Simulation summary

Formula	Space group	Functional	Mean Mn spin moment together with the spin it induces in its surroundings [μ_B]	Mean Fe spin moment together with the spin it induces in its surroundings [μ_B]
FeMnLaSrO6	Cm	r2SCAN+U	3	5